Computed values

According to DFT (r2SCAN), Nb2RbPS10 (Pc) has an electron density-of-states effective mass of 9.2 m0, an effective density of states in the conduction band at 300 K of 7e+20 cm⁻³, an energy separation to the next conduction band of 0.00 eV, a m_h* of 3.0 m0, a density-of-states mass m_d* for holes of 7.0 m0 and a VB effective density of states at 300 K of 4.6e+20 cm⁻³. According to DFT (r2SCAN), Ti2FeAl3 (P63/mmc) has a d ln μ/d ln V of the magnetic moment μ of 1.95 and a bulk modulus under hydrostatic loading of 125 GPa.